Calculated properties

Q: What does vdW-DF3-opt2 give for a neutral vacant C site (Va_C) (site 5 of 7) in Hf3Ta4C7 (P1, #1) (cell size N_atoms = 42)?
A: The DOS within ~0.4 eV of EF is 0.272 states/eV per atom.

Q: What does r²SCAN give for a neutral Cr-on-Rh antisite defect (Cr_Rh) (next to 4 Cr and 8 Rh) in Cr2Rh3 (I4/mmm, #139) (cell size N_atoms = 25)?
A: The spin polarization near the Fermi level is 22.65 %, the total magnetization of the cell is 24.4 μB and the largest atomic spin magnetic moment is 2.560 μB.